Task: estimate the r2SCAN+rVV10 result for the tetragonal Sn(101)/hexagonal Be(0001) interface.
Answer: ideal work of separation 1.36 J m⁻², shortest interfacial contact distance 2.55 Å and contact potential difference Φ(film) − Φ(substrate) -1.34 eV

Task: estimate the r2SCAN+rVV10 result for Im-3m Na(110) on I-42d CuAlS2(110) (remark: this method failed a lab check: work of separation).
Answer: ideal work of separation 0.844 J m⁻²

Task: estimate the r2SCAN+rVV10 result for the monoclinic CuAl(001)/cubic RuAl(110) interface.
Answer: ideal work of separation 3.69 J m⁻², shortest interfacial contact distance 2.50 Å and contact potential difference Φ(film) − Φ(substrate) -0.771 eV

Task: estimate the r2SCAN+rVV10 result for Fm-3m CaO(100) on Fd-3m Si(100).
Answer: ideal work of separation 1.01 J m⁻², shortest interfacial contact distance 1.73 Å and potential step due to the interface dipole -3.35 eV

Task: estimate the r2SCAN+rVV10 result for the cubic KI(110)/cubic Sc2O3(110) interface.
Answer: ideal work of separation 0.482 J m⁻², shortest interfacial contact distance 2.58 Å and potential step due to the interface dipole 0.00338 eV

Task: estimate the r2SCAN+rVV10 result for the TiO2(100) (P42/mnm)/orthorhombic FeSi2(201) interface.
Answer: ideal work of separation 1.31 J m⁻², shortest interfacial contact distance 1.71 Å and potential step due to the interface dipole 0.739 eV

Task: estimate the r2SCAN+rVV10 result for Fm-3m Au(111) on Fm-3m Cu(110), fit 4.
Answer: ideal work of separation 2.97 J m⁻², shortest interfacial contact distance 2.56 Å and contact potential difference Φ(film) − Φ(substrate) 0.732 eV

Task: estimate the r2SCAN+rVV10 result for Fm-3m HfN(100) on Pbcn Mo2C(111).
Answer: ideal work of separation 3.51 J m⁻², shortest interfacial contact distance 2.12 Å and contact potential difference Φ(film) − Φ(substrate) -1.93 eV